Calculated properties

crystal; space group; system; method; remark; engineering shear strain at the peak stress [%]
cubic Pt; Fm-3m; shear plane (111), shear direction [11-2], remaining stresses zero; GGA-PBEsol; "not checked against measurements; sensitive to the electronic smearing"; 5.8
hexagonal GaN; P63mc; wurtzite, (11-22)[-1-123] shear, all other stress components relaxed; r²SCAN; not checked against measurements; 28
cubic Ge; Fd-3m; shear plane (001), shear direction [110], remaining stresses zero; GGA-PBEsol; not checked against measurements; 24.5
hexagonal SiC; P63mc; polytype 4H, shear plane (11-22), shear direction [-1-123], other σij = 0; GGA-PBEsol; not checked against measurements; 29.8
rhombohedral LiTaO3; R3c; LiNbO3-type crystal, [1-100] shear loading on (11-20), cell otherwise free to relax; GGA-PBEsol; "not checked against measurements; in r2SCAN an instability sets in before the peak"; 17.5
trigonal SiO2; P3121; low-quartz structure, shear plane (11-20), shear direction [0001], all other stresses zero; RPBE; "not checked against measurements; the functionals may not fail in the same way; the indices depend on the axes' setting, which may be turned 180° about c from the usual one; the crystal gives way abruptly"; 31.5
cubic Ta; Im-3m; shear plane (001), shear direction [100], remaining stresses zero; GGA-PBEsol; "not checked against measurements; the crystal gives way abruptly"; 23.6
tetragonal BaTiO3; P4mm; tetragonal perovskite structure, in shear on (010) along [001], other stresses relaxed; r²SCAN; "not checked against measurements; in r2SCAN the structure is unstable, or nearly so, even before it's strained; earlier instabilities weren't tested"; 14.8
CdTe; F-43m; in shear on (111) along [1-10], other stresses relaxed; r²SCAN; not checked against measurements; 38.5
cubic Ir; Fm-3m; shear plane (001), shear direction [110], remaining stresses zero; r²SCAN; "not checked against measurements; in r2SCAN an instability sets in before the peak"; 17.5
rhombohedral Al2O3; R-3c; corundum-type, under pure shear stress along [-1100] on (0001); GGA-PBEsol; "not checked against measurements; in r2SCAN an instability sets in before the peak"; 22.5
cubic Cu; Fm-3m; shear plane (110), shear direction [1-10], remaining stresses zero; GGA-PBEsol; not checked against measurements; 14
TaN; P-6m2; WC-type structure, in shear on (0001) along [2-1-10], other stresses relaxed; r²SCAN; "not checked against measurements; in r2SCAN an instability sets in before the peak"; 24.5
orthorhombic TiSi2; Fddd; C54 crystal, b axis shortest and c longest, [0-11](011) shear loading, all stresses but the applied shear relaxed; GGA-PBEsol; not checked against measurements; 23.4
cubic MgO; Fm-3m; shear plane (111), shear direction [1-10], remaining stresses zero; r²SCAN; "not checked against measurements; in r2SCAN an instability sets in before the peak"; 26.2
cubic Au; Fm-3m; shear plane (111), shear direction [-1-12], remaining stresses zero; r²SCAN; "not checked against measurements; in r2SCAN an instability sets in before the peak"; 15.7
cubic GaAs; F-43m; shear plane (001), shear direction [110], remaining stresses zero; GGA-PBEsol; not checked against measurements; 28
NbN; Fm-3m; in shear on (001) along [110], other stresses relaxed; RPBE; "not checked against measurements; in r2SCAN the structure is unstable, or nearly so, even before it's strained; another distortion may set in much earlier; earlier instabilities weren't tested"; 42
tetragonal WSi2; I4/mmm; C11b, [110](001) shear, all other σij = 0; RPBE; not checked against measurements; 28
cubic NiAl; Pm-3m; shear plane (110), shear direction [001], remaining stresses zero; RPBE; "not checked against measurements; in r2SCAN an instability sets in before the peak"; 24.5
hexagonal ZnO; P63mc; wurtzite, (11-20)[0001] shear, all other stress components relaxed; r²SCAN; "not checked against measurements; in r2SCAN an instability sets in before the peak"; 29.4
cubic Pd; Fm-3m; shear plane (111), shear direction [11-2], remaining stresses zero; RPBE; not checked against measurements; 19
cubic Mo; Im-3m; shear plane (123), shear direction [-1-11], remaining stresses zero; r²SCAN; not checked against measurements; 17.5
hexagonal Si3N4; P63/m; β-Si3N4 type, pure shear stress on the (10-10) plane in the [-12-10] direction; RPBE; "not checked against measurements; the crystal gives way abruptly"; 25.8